Computed values

With DFT (PBEsol), we obtain for La1 Pr1 Si4 Zn6 [P6/mmm, #191] (remark: doubtful: the cell and its end members may not have kept one structure) an alloy formation enthalpy from the P6/mmm parent compounds LaZn3Si2 and PrZn3Si2 of 3.419 meV/atom.